| Compound | Symmetry | Case | Method | Substitution energy E_sub [eV] |
|---|---|---|---|---|
| InTe (indium monotelluride) | Fm3̄m | Hf_In defect, 1 of 16 replaced | DFT (PBEsol) | -0.57 |